{"formula": "Sc4N2S3", "sg": "C2/m", "case": "compare: mixture", "xc": "RPBE", "volume calculated with the RPBE functional [Å^3/atom]": 18.10, "formation energy computed using the RPBE functional [eV/atom]": -1.765}